{"compound": "CuBiO3", "space_group": "P2_1/c", "method": "DFT-r2SCAN", "heat of formation [eV atom⁻¹]": -0.93}
{"compound": "TaHfCe2N5", "space_group": "Cmc2_1", "method": "DFT-r2SCAN", "heat of formation [eV atom⁻¹]": -1.68}
{"compound": "Ag3PdHf2", "space_group": "P4mm", "method": "DFT-r2SCAN", "heat of formation [eV atom⁻¹]": -0.24}
{"compound": "Li3BaSb2", "space_group": "C2/m", "method": "r²SCAN+rVV10", "heat of formation [eV atom⁻¹]": -0.92}
{"compound": "CoCeH6", "space_group": "R-3m", "method": "DFT-r2SCAN", "heat of formation [eV atom⁻¹]": -0.44}
{"compound": "Au2AgMg8", "space_group": "Immm", "method": "DFT-r2SCAN", "heat of formation [eV atom⁻¹]": -0.32}
{"compound": "MgV2O10P2", "space_group": "P1", "method": "r²SCAN+U", "heat of formation [eV atom⁻¹]": -2.60}
{"compound": "ZnNiLa4", "space_group": "F-43m", "method": "DFT-r2SCAN", "heat of formation [eV atom⁻¹]": -0.21}
{"compound": "Ga2ZnMgBa", "space_group": "I-4m2", "method": "DFT-r2SCAN", "heat of formation [eV atom⁻¹]": -0.38}
{"compound": "Tm2O2Se", "space_group": "P-3m1", "method": "DFT-r2SCAN", "heat of formation [eV atom⁻¹]": -3.50}
{"compound": "Nb2Se8Br", "space_group": "I422", "method": "r²SCAN+rVV10", "heat of formation [eV atom⁻¹]": -0.66}
{"compound": "MnLi3Na3Br8", "space_group": "R-3m", "method": "r²SCAN+U+rVV10", "heat of formation [eV atom⁻¹]": -1.66}
{"compound": "YSr5Se6", "space_group": "C2/m", "method": "r²SCAN+rVV10", "heat of formation [eV atom⁻¹]": -2.31}
{"compound": "Ni2TeO3Cl2", "space_group": "P2_1/m", "method": "r²SCAN+U+rVV10", "heat of formation [eV atom⁻¹]": -1.13}
{"compound": "Ni6Ge2H", "space_group": "Fm-3m", "method": "DFT-r2SCAN", "heat of formation [eV atom⁻¹]": -0.23}
{"compound": "Sc6TeSe3", "space_group": "P21/m", "method": "DFT-r2SCAN", "heat of formation [eV atom⁻¹]": -1.29}
{"compound": "AlRaH5", "space_group": "Pna2_1", "method": "DFT-r2SCAN", "heat of formation [eV atom⁻¹]": -0.41}
{"compound": "Co2YP2", "space_group": "I4/mmm", "method": "DFT-r2SCAN", "heat of formation [eV atom⁻¹]": -1.03}
{"compound": "CuPu2Si2", "space_group": "C2/m", "method": "DFT-r2SCAN", "heat of formation [eV atom⁻¹]": -0.56}
{"compound": "ErKTe4", "space_group": "P4/nbm", "method": "r²SCAN+rVV10", "heat of formation [eV atom⁻¹]": -1.08}
{"compound": "MgNbIrCu", "space_group": "F-43m", "method": "DFT-r2SCAN", "heat of formation [eV atom⁻¹]": -0.28}
{"compound": "Cu2MnZr8P12O48", "space_group": "P-1", "method": "r²SCAN+U", "heat of formation [eV atom⁻¹]": -2.92}
{"compound": "TlBi3F10", "space_group": "Fm-3m", "method": "DFT-r2SCAN", "heat of formation [eV atom⁻¹]": -2.52}
{"compound": "GaAgScY", "space_group": "F-43m", "method": "DFT-r2SCAN", "heat of formation [eV atom⁻¹]": -0.49}